Simulation summary

| compound | case | functional | remark | reaction energy from the separated reactants to the separated products [eV] |
|---|---|---|---|---|
| amorphous HfO2 with 6.7 OH per nm² | reaction O-H* + HfCl4 → O-HfCl3* + HCl at a full inhibitor layer of benzotriazole (bound by benzotriazole + OH* → C6H4N3* + H2O; 4.2 per nm²), less one molecule per cell,, 1.19 nm² cell | ωB97M-V//r²SCAN+rVV10 | not checked against measurements; one patch of a glass that a learned potential made | -0.91 |